DFT results

LAK gives a two-dimensional (2D) nanosheet of PbSe (strained +2.4% along both in-plane axes) an electron affinity (EA) of 2.9 eV.
rigid-ion Morse (force field) predicts that Li8GeO6 (R-3) (-0.8% biaxial strain in the (0001) plane) has an E$_{strain}$ of 0.838 meV atom⁻¹ and a ⟨σ$_∥$⟩ (tension positive) of -2.061 GPa.
PET-MAD-S 1.6 (machine-learned potential) predicts that InS (P63/mmc) (at 1.5 GPa) (remark: doubtful: it includes the strain energy of another functional's geometry) has an enthalpy relative to the C2/m phase of 272.8 meV atom⁻¹.
PET-OMat-S (machine-learned potential) gives MnFeNi$_2$P$_2$ (#31) ((001) biaxial strain, ε = +2%) an E$_{strain}$ of 7.080 meV atom⁻¹ and a ⟨σ$_∥$⟩ (tension positive) of 4.905 GPa.
DFT-PBE gives MnCoPtNi (Pmmm) an electronic density of states near the Fermi level (within about 0.2 eV) of 1.062 states/eV per atom, a degree of spin polarisation around E$_F$ of 34.20 % and a largest local magnetic moment (spin contribution) of 2.813 μB.
PET-MAD-S 1.6 (machine-learned potential) gives Cu$_2$TlSe$_2$ (#139) ((100) biaxial strain, ε = +1.2%) a V/N of 22 Å3/atom.
DFT-PBE predicts that CdAg$_2$Sn (#225) has a min. optical phonon freq. at Γ (imag. as negative) of 76.15 cm-1.
DFT (LDA) gives MnFeNi$_6$ (#65) a magnetization M of 1.1 μB per atom.